DFT results

Cu2GeO3 [Cc] / r2SCAN / minimum Ge–O interatomic distance: 1.74 angstrom / minimum Cu–O interatomic distance: 1.86 angstrom